Simulation summary

- hexagonal Y$_{3}$MnAl$_{3}$Si$_{2}$(10$\bar{1}$0) (space group P$\bar{6}$2m, no. 189), 5.9-Å-thick slab: DFT-HSE06 (remark: not the ground state) calculated bandgap 0.00 eV
- cubic MgZrPtAg (space group F$\bar{4}$3m, no. 216): HSE12s calculated bandgap 0.00 eV
- orthorhombic Pt$_{3}$Sb$_{2}$(110) (space group Ibam, no. 72), 11.1-Å-thick slab: HSE03 calculated bandgap 0.00 eV
- orthorhombic Cu$_{2}$GeS$_{2}$Te(100) (space group Imm2, no. 44), 3.9-Å-thick slab: HSEsol calculated bandgap 1.39 eV